First-principles data

Task: estimate the r2SCAN, from the optical spectrum result for PtGaAl [P42/mmc].
Answer: free-carrier plasma frequency ωp 8.12 eV

Q: What does r2SCAN, from the optical spectrum give for Al2Cu4Pt [C2/m]?
A: The free-carrier plasma frequency ωp is 6.85 eV.

Task: estimate the PBEsol, from the optical spectrum result for TaHfB4 [Immm] (wavelength: 633, thickness: 10).
Answer: free-carrier plasma frequency ωp 7.14 eV

Q: What does r2SCAN+rVV10, from the optical spectrum give for CuZrSiP [P4/nmm]?
A: The free-carrier plasma frequency ωp is 3.26 eV.

Task: estimate the r2SCAN, from the optical spectrum result for InZr2C MAX phase.
Answer: free-carrier plasma frequency ωp 3.84 eV

Q: What does PBEsol, from the optical spectrum give for Fe2YSiC [Cmcm] (wavelength: 633, thickness: 10)?
A: The free-carrier plasma frequency ωp is 2.75 eV.

Task: estimate the r2SCAN, from the optical spectrum result for MgCaB4 [P6/mmm].
Answer: free-carrier plasma frequency ωp 5.33 eV

Q: What does PBEsol, from the optical spectrum give for Al3ZnCa2 [R-3m] (wavelength: 555, thickness: 10)?
A: The free-carrier plasma frequency ωp is 5.97 eV.

Task: estimate the r2SCAN, from the optical spectrum result for Mg2Zn3Al [P63/mmc].
Answer: free-carrier plasma frequency ωp 5.89 eV

Task: estimate the r2SCAN, from the optical spectrum result for ullmannite-type PdSbS [P213].
Answer: free-carrier plasma frequency ωp 2.42 eV

Task: estimate the r2SCAN, from the optical spectrum result for Ga6MgCaB2 [P3m1].
Answer: free-carrier plasma frequency ωp 6.59 eV

Task: estimate the r2SCAN+rVV10, from the optical spectrum result for CdHg3Se [P4/nmm].
Answer: free-carrier plasma frequency ωp 4.09 eV